Task: estimate the PBEsol result for the (11-20) surface of TlYS2 (R-3m) (4.0 Å film).
Answer: ionization potential (IP) 5.41 eV

Task: estimate the rev-vdW-DF2 result for the (110) face of zinc-blende BP (slab thickness = 16.0 Å).
Answer: ionization potential (IP) 5.69 eV

Q: What does WC give for the (11-20) face of ordered In0.5Ga0.5N (P3m1) (slab thickness = 6.7 Å)?
A: The ionization potential (IP) is 5.47 eV.

Task: estimate the PBE result for the (110) face of rock-salt LiCl (Fm-3m) (slab thickness = 14.6 Å).
Answer: ionization potential (IP) 6.79 eV

Q: What does PBE give for the (11-20) face of ferroelectric LiNbO3 (slab thickness = 7.7 Å)?
A: The ionization potential (IP) is 7.26 eV.

Q: What does HSE06@PBE give for the (001) face of alpha-PbO2-type SnO2 (Pbcn) (slab thickness = 10.6 Å)?
A: The ionization potential (IP) is 8.66 eV.
As measured, SnO2 (P42/mnm) has an ionisation energy of 8.6 eV.

Q: What does r²SCAN+rVV10 give for the (110) surface of chalcopyrite MgSiAs2 (I-42d) (6.3 Å film)?
A: The ionization potential (IP) is 5.27 eV.

Q: What does PBEsol give for the (100) surface of Pb3Cd2Te5 (C2/m) (6.4 Å film)?
A: The ionization potential (IP) is 4.71 eV.

Task: estimate the PBEsol result for the (100) surface of Sr4As2O (I4/mmm) (4.8 Å film).
Answer: ionization potential (IP) 2.74 eV

Task: estimate the PBE result for the (010) face of Al1 As2 Ga2 Sb1 (Imm2) (slab thickness = 8.3 Å).
Answer: ionization potential (IP) 4.66 eV

Q: What does PBEsol give for a sheet of InSbSe2Te (remark: doubtful)?
A: The ionization potential (IP) is 5.34 eV.

Q: What does PBE+D4 give for the (101) surface of Bi2O2Se (I4/mmm) (7.5 Å film)?
A: The ionization potential (IP) is 4.76 eV.
In the lab, Bi2O2Se (I4/mmm) shows an ionisation energy of 5.1 eV (n-type, valence band level).

Task: estimate the PBE+D2 result for the (110) face of sinoite (Si2N2O) (slab thickness = 18.9 Å).
Answer: ionization potential (IP) 6.70 eV

Q: What does LDA give for a slab model of the (110) surface of Bi1 Ga1 (~9 Å thick, outermost Bi replaced by As)?
A: The ionization potential (IP) is 4.75 eV.

Q: What does LDA give for the (10-10) face of Cd1 Mg1 Te3 Zn1 (P6_3mc) (slab thickness = 7.7 Å)?
A: The ionization potential (IP) is 5.57 eV.

Task: estimate the r²SCAN result for the (11-20) face of wurtzite AlAs (P6_3mc) (slab thickness = 10.1 Å).
Answer: ionization potential (IP) 5.73 eV
When AlAs (F-43m) is measured, the ionisation energy is 6 eV.

Task: estimate the HSE06@PBE result for the (11-20) surface of Al2PAs (P3m1) (11.8 Å film).
Answer: ionization potential (IP) 5.91 eV

Task: estimate the PBEsol result for the (11-20) face of Cu1 Lu1 S2 (P3m1) (slab thickness = 5.7 Å).
Answer: ionization potential (IP) 4.68 eV

Task: estimate the r²SCAN+D3(BJ) result for a 2D sheet of S1 Sb2 Te2 (R3m) (thickness 1 layer) (remark: doubtful).
Answer: ionization potential (IP) 5.86 eV

Task: estimate the LDA result for the (11-20) face of As1 In3 P2 (P3m1) (slab thickness = 6.2 Å).
Answer: ionization potential (IP) 5.27 eV

Task: estimate the PW91 result for the (010) face of Cd3 Se2 Te2 Zn1 (Cm) (slab thickness = 4.4 Å).
Answer: ionization potential (IP) 5.58 eV

Task: estimate the PBEsol result for the (11-20) face of Pb1 S1 Se1 Sn1 (P3m1) (slab thickness = 6.2 Å).
Answer: ionization potential (IP) 4.85 eV

Task: estimate the LDA result for a sheet of 1T-HfSe2 (P-3m1) (4 layers).
Answer: ionization potential (IP) 5.73 eV

Q: What does PBE give for the (001) surface of PbI2 (P42/mnm) (7.1 Å film)?
A: The ionization potential (IP) is 5.69 eV.